DFT results

- O dangling bond (backed by one Si) with added H near the interface of SiO2 on Si(110), distance from interface 1 into the amorphous SiO2: 5.8 Å: HSE06 (remark: one site in one model; shallow levels aren't counted; a lower structure may be missing) defect charge stable across the Si bandgap 0.00 e
- amorphous Ga-Zn-O with Ga:Zn = 2:1, O atom (bonded to 3 Ga; 2.22 Å from the defect) at an O vacancy (charge 0; the missing O was bonded to 3 Ga; nearest metals Ga at 1.4 Å, Ga at 1.6 Å, Ga at 2.3 Å, Zn at 3.2 Å and Ga at 3.3 Å): r2SCAN (remark: such values missed their lab check; a learned potential made the glass) ¹⁷O C_Q 5.89 MHz, ηQ 0.76
- free-standing brookite TiO2 nanosheet with (100) faces and 10 cation layers, indices in the a, b, c = 9.2, 5.4, 5.1 Å setting, adsorbate-free: r²SCAN+rVV10 (remark: not checked against measurements) surface energy per unit area (mean of both faces) 1.37 J/m2, magnitude of the vacuum-level offset between the two faces 0.02 eV
- amorphous Si36O75H6 cell representing SiO2 with one OH per six silicon atoms, reaction Si-O + HCl → Si-Cl + H-O of one molecule with one Si-O bond, attack on Si bonded to 4 O, cleaving one typical 1.59 Å bond to O that bridges 2 Si at 172°: rev-vdW-DF2 on r²SCAN+rVV10 geometries (remark: not checked against measurements; the glass is a bond-switching model) encounter complex energy relative to the infinitely separated molecule and glass 0.16 eV
- the gas-phase ion-pair formation e⁻ + GeF2Br → GeF2⁺ + Br⁻ + e⁻: PBE0-D3(BJ)//ωB97X-D3(BJ) (remark: not checked against measurements) 0 K thermochemical threshold energy 9.39 eV
- ZnO, diffusion of the In_{Zn}-V_{Zn} complex, path: the lowest for long-range travel within one plane, charge -1: HSE06 (remark: not checked against measurements) activation barrier for hopping 1.22 eV
- HfZrO4 (space group Pc), diffusion of interstitial silver, an ordered alloy, path: the lowest for long-range travel along one line, charge +2: r2SCAN (remark: not checked against measurements) activation barrier for hopping 1.66 eV
- a Ga dangling bond (backed by three N) near the interface of SiO2 on the polar faces of Al0.25Ga0.75N, 0.6 Å into the Al0.25Ga0.75N from interface 1, the metal face, (0001), of Al0.25Ga0.75N against SiO2, total charge 0, reaction: Ga• + HCl → Ga-Cl + H: RPBE (remark: one path at one site in one model; the released atom ends up bonded, not free; an end point may not be fully relaxed; may include a change elsewhere in the stack; more than one step, with one saddle converged; the path dips below its start; not checked against measurements) forward activation energy 0.68 eV
- LaAlO3 in its perovskite form, (111) layer biaxially strained by -2%, C2/m space group, pseudocubic axes a, b, c sorted from shortest to longest: LDA (remark: not checked against measurements) lattice parameter a 3.704 Å, lattice parameter b 3.717 Å, c lattice parameter 3.718 Å, Vf.u. 51.16 Å^3, average inter-octahedral bond angle at the shared anions 170.2 degrees, largest cell-angle deviation Δθ_max from 90° 1.4 degrees
- gas-phase reaction HfCl4 + SiH(OSiH3)3 → HfHCl3 + SiCl(OSiH3)3, second reactant: a molecular model of a hydride; surface modeled: silica: transition-state theory with Eckart tunneling on PW6B95-D3(BJ)//ωB97X-D3(BJ) (remark: not checked against measurements; another of the model's groups binds in the highest saddle, which may lie too low) log10 of the bimolecular rate constant in cm³/(molecule·s) at 100 °C (high-pressure limit) -23.6, log10 of the bimolecular rate constant in cm³/(molecule·s) at 200 °C (high-pressure limit) -22.0, log10 of the bimolecular rate constant in cm³/(molecule·s) at 300 °C (high-pressure limit) -20.9, log10 of the bimolecular rate constant in cm³/(molecule·s) at 400 °C (high-pressure limit) -20.1
- NbN (space group Fm-3m), tensile loading in the [110] direction, uniaxial stress state: PBEsol (remark: in r2SCAN the structure is unstable, or nearly so, even before it's strained) true stress σ at a tensile strain of 7.5% 14.4 GPa, true stress σ at a tensile strain of 7.8% 14.0 GPa, true stress σ at a tensile strain of 8.1% 13.5 GPa, true stress σ at a tensile strain of 8.8% 12.5 GPa, true stress σ at a tensile strain of 10% 12.4 GPa
- the aqueous cleavage of the Si-N bond of Si(CH3)3-NHSiH3 (a cluster model of SiCN) by HF2⁻, 3 further explicit waters, etchant at 1 mol/L, associative path: r²SCAN-D4/SMD//B3LYP-D4 (remark: this method missed its lab check) reactant-complex free energy at 25 °C, referenced to the free reactants 21.7 kJ mol⁻¹, free energy of the Si–F bond-forming transition state TS1 relative to the isolated reactants at 25 °C 76.4 kJ mol⁻¹, ΔG(INT) vs. separated reactants (adduct, 25 °C) 47.7 kJ mol⁻¹, G_rel of the product complex (25 °C, reference: infinitely separated reactants) -8.7 kJ mol⁻¹